First-principles data

With HSE06@PBE, we obtain for Sn3SiO8 [#10] a calculated energy band gap of 3.30 eV.
With HSE06@PBE, we obtain for HfZrO4 [#59] ((001) in-plane biaxial strain of -3%, no out-of-plane cell relaxation) a calculated energy band gap of 6.32 eV.
Calculations on CaMg2As2 [P-3m1] (-0.8% biaxial strain in the (0001) plane) with GW (G0W0 from PBE) yield a calculated energy band gap of 2.13 eV.
With GW (G0W0 from PBE), we obtain for Pb2ZnS2Se [Cm] (remark: doubtful: the cell's symmetry or starting geometry may have kept it from a lower structure) a calculated energy band gap of 0.78 eV.